DFT results

formula, space group, functional, remark, formation energy [eV/atom]
ordered Na0.5Rb0.5TaS2, "P-3m1, no. 164", TPSS, -, -1.15
Ge2RuV5, "P-4m2, no. 115", BEEF-vdW, -, -0.41
IrNiW2, "Pmm2, no. 25", HSE, -, -0.07
CaHfTiPt2, I-4m2, r²SCAN, -, -0.91
HfNi4Pt, F-43m, LAK, doubtful: it includes the strain energy of another functional's geometry, -0.42
TaTiMo2, C2/m, RPA@r²SCAN, -, -0.05
IrSiTi, "P-62m, no. 189", optB88-vdW, -, -0.92
Mo3S4Se2, "Cm, no. 8", r²SCAN+rVV10, -, -0.74
SrPdAl3, I4mm, LDA, -, -0.57
Cd2AsAt, I-42d, HSE, -, -0.49
AuV6Zn, "Pm-3, no. 200", MACE-MPA-0 (machine-learned potential), -, -0.01
CaMg2SSe2, "Imm2, no. 44", r²SCAN, -, -1.78
FSeY, "Pnma, no. 62", GGA-PBEsol, -, -2.89
Ge5Sn, "P2_1, no. 4", optB88-vdW, doubtful: it includes the strain energy of another functional's geometry, 0.15
CO4Si, "C222_1, no. 20", r²SCAN, -, -1.97
BiCu2GaO6, "R3, no. 146", GGA-PBEsol, -, -0.95